Task: estimate the r2SCAN result for TaRh2Pt4 (C2/m).
Answer: CIE L* 85, redness (a*) 1, b* 3 and C* value in CIELAB color space 3

Q: What does r2SCAN give for AgNi4Ca (F-43m, cubic)?
A: The CIE L* is 81, the redness (a*) is -2, the b* is 1 and the C* value in CIELAB color space is 2.